DFT results

When intergranular diffusion of F along the Σ5 (210)[001] symmetrical tilt boundary in fcc Rh is calculated with GGA-PBEsol (remark: the same calculation in r2SCAN missed its lab check), the interstitial F migration energy along [001] is 0.79 eV and the interstitial F migration energy along [1-20] is 1.25 eV. When F diffusion along the Σ5 (210)[001] symmetric tilt grain boundary in bcc W is calculated with GGA-PBEsol (remark: the same calculation in r2SCAN missed its lab check), the interstitial F migration energy along [001] is 0.58 eV and the interstitial F migration energy along [1-20] is 2.06 eV.